Calculated properties

crystal  case  method  d_min(W–O), q = +3 [angstrom]  off-center distance of the W dopant, charge state +3 [angstrom]  d_min(W–O), q = +1 [angstrom]  off-center distance of the W dopant, charge state +1 [angstrom]  d_min(W–O), q = 0 [angstrom]  off-center distance of the W dopant, charge state 0 [angstrom]
rhombohedral lanthanum aluminium oxide  point defect W_{La}  r2SCAN  1.74  0.64  1.99  0.87  2.04  0.92